Computed values

Calculations on SrCa$_2$MoN$_4$ (Pmn2$_1$) with PBEsol yield an electron effective mass m* of 0.95 m_0.
With r2SCAN, we obtain for ordered SrCaSi$_{0.5}$Ge$_{0.5}$ (Imma) ((001)-plane biaxial strain: +1.5%) an electron effective mass m* of 0.36 m_0.
Calculations on K$_2$HfBr$_5$I (I4mm) with r2SCAN+rVV10 (remark: doubtful) yield an electron effective mass m* of 1.14 m_0.
With PBEsol, we obtain for Y$_2$SnGeO$_7$ (Cm) an electron effective mass m* of 0.45 m_0.